Calculated properties

Compound  Case  Functional  Remark  Shortest Pt-O bond length between adsorbate and surface [Å]  Shortest C-Zn bond length between adsorbate and surface [Å]  Largest-magnitude change in Pt-C bond length on adsorption (signed) [Å]  Largest change in carbon-carbon bond length on adsorption [Å]  Largest-magnitude change in C-H bond length on adsorption (signed) [Å]
Pt(MeCp)Me3 adsorbed on hydroxylated wurtzite ZnO(0001), with 5.6 bridging OH per nm²  molecularly adsorbed at 0.92 per nm²  r2SCAN+rVV10  partly dissociated, with a bond stretched by over 18%; the slab has an unscreened polarization field; a bond of the surface opens  2.17  2.18  1.510  -0.041  0.014